Yb2Cu3(TeO3)4Cl4 in P-1 by r2SCAN+rVV10 => distance between the nearest tellurium and oxygen atoms 1.89 Å, distance between the nearest copper and oxygen atoms 1.92 Å, distance between the nearest ytterbium and oxygen atoms 2.25 Å, distance between the nearest copper and chlorine atoms 2.26 Å
Cs3TlU2Se6 in C2/m, #12 by r2SCAN+rVV10 => distance between the nearest uranium and selenium atoms 2.68 Å, distance between the nearest thallium and selenium atoms 3.22 Å, distance between the nearest cesium and selenium atoms 3.46 Å
SrBiSe3 in C2/m, #12 by r2SCAN+rVV10 => first-neighbor distance r(Se–Se) 2.44 Å, distance between the nearest bismuth and selenium atoms 2.67 Å, distance between the nearest strontium and selenium atoms 3.08 Å
AgAsO3 in C2/m, #12 by r2SCAN => distance between the nearest arsenic and oxygen atoms 1.83 Å, distance between the nearest silver and oxygen atoms 2.31 Å
C24H26Cl2CoN4O16 in P-1, #2 by r2SCAN+rVV10 => distance between the nearest hydrogen and oxygen atoms 0.97 Å, distance between the nearest hydrogen and carbon atoms 1.08 Å, distance between the nearest nitrogen and oxygen atoms 1.30 Å, distance between the nearest nitrogen and carbon atoms 1.33 Å, distance between the nearest carbon and oxygen atoms 1.34 Å, first-neighbor distance r(C–C) 1.37 Å
Th2Al7 in Pbam by r2SCAN => first-neighbor distance r(Al–Al) 2.64 Å, distance between the nearest thorium and aluminum atoms 3.26 Å
ordered MgHf0.5Zr0.5 in P21/m, #11 by r2SCAN => first-neighbor distance r(Hf–Hf) 3.03 Å, distance between the nearest hafnium and zirconium atoms 3.05 Å, first-neighbor distance r(Mg–Mg) 3.19 Å
La3TcO6(BO3) in P63, #173 by r2SCAN => distance between the nearest boron and oxygen atoms 1.38 Å, distance between the nearest technetium and oxygen atoms 1.91 Å, distance between the nearest lanthanum and oxygen atoms 2.44 Å
Rb2SeBr4Cl2 in I4/mmm, #139 by r2SCAN+rVV10 => distance between the nearest selenium and chlorine atoms 2.42 Å, distance between the nearest selenium and bromine atoms 2.58 Å, distance between the nearest rubidium and bromine atoms 3.63 Å
Zn3Fe2(SeO3)6 in P21/c, #14 by r2SCAN+U => distance between the nearest selenium and oxygen atoms 1.68 Å, distance between the nearest iron and oxygen atoms 1.95 Å, distance between the nearest zinc and oxygen atoms 1.99 Å
Li2CrUSe4 in P2/m by r2SCAN => distance between the nearest chromium and selenium atoms 2.66 Å, distance between the nearest lithium and selenium atoms 2.68 Å, distance between the nearest uranium and selenium atoms 2.81 Å
LaPdAg4 in F-43m, #216 by r2SCAN => first-neighbor distance r(Ag–Ag) 2.74 Å, distance between the nearest palladium and silver atoms 3.23 Å, distance between the nearest lanthanum and silver atoms 3.24 Å
RhIn4 in P4/mmm by r2SCAN => distance between the nearest rhodium and indium atoms 2.73 Å
Sc4MgPdCu2 in R-3m, #166 by r2SCAN => distance between the nearest scandium and palladium atoms 2.73 Å, distance between the nearest scandium and copper atoms 2.77 Å, distance between the nearest scandium and magnesium atoms 2.95 Å
Rb2Mg2HF5 in P4/mmm by r2SCAN => distance between the nearest magnesium and fluorine atoms 2.03 Å, distance between the nearest magnesium and hydrogen atoms 2.03 Å, distance between the nearest rubidium and fluorine atoms 2.87 Å
CuCdGe2O6 in C2/c, #15 by r2SCAN+U => distance between the nearest germanium and oxygen atoms 1.74 Å, distance between the nearest copper and oxygen atoms 1.88 Å, distance between the nearest cadmium and oxygen atoms 2.24 Å